Computed values

[r2SCAN+D3(BJ)] AgNCO (space group P21/m, #11): shortest N–neighbor distance in the first coordination shell = 1.198 angstrom, distance from N to its farthest first-shell neighbor = 1.198 angstrom
[r2SCAN] ordered Sc0.4In0.2Al0.4N (space group C2/m, #12): shortest N–neighbor distance in the first coordination shell = 2.041 angstrom, distance from N to its farthest first-shell neighbor = 2.373 angstrom
[rVV10] NOCl (space group P21/c, #14): shortest N–neighbor distance in the first coordination shell = 1.119 angstrom, distance from N to its farthest first-shell neighbor = 1.119 angstrom
[HSE06+D3] alpha-nitrogen (N), 2 GPa (remark: doubtful: two programs disagree under rVV10): shortest N–neighbor distance in the first coordination shell = 1.101 angstrom, distance from N to its farthest first-shell neighbor = 1.101 angstrom, volume change = -20.33 %
[r2SCAN] Hf2ZrTi3N6 (space group C2/m, #12): shortest N–neighbor distance in the first coordination shell = 2.147 angstrom, distance from N to its farthest first-shell neighbor = 2.256 angstrom
[HSE06] FeCuC5N6O (space group I4mm, #107), +2.4% biaxial strain in (001), no Poisson relaxation (remark: doubtful: two programs disagree under PBEsol): shortest N–neighbor distance in the first coordination shell = 1.112 angstrom
[r2SCAN] Hf3N4 (space group C2/m): shortest N–neighbor distance in the first coordination shell = 2.104 angstrom, distance from N to its farthest first-shell neighbor = 2.326 angstrom
[r2SCAN] YScAl2N4 (space group C2/m, #12): shortest N–neighbor distance in the first coordination shell = 2.046 angstrom, distance from N to its farthest first-shell neighbor = 2.425 angstrom
[r2SCAN] YScIn2N4 (space group P2/m): shortest N–neighbor distance in the first coordination shell = 2.295 angstrom, distance from N to its farthest first-shell neighbor = 2.390 angstrom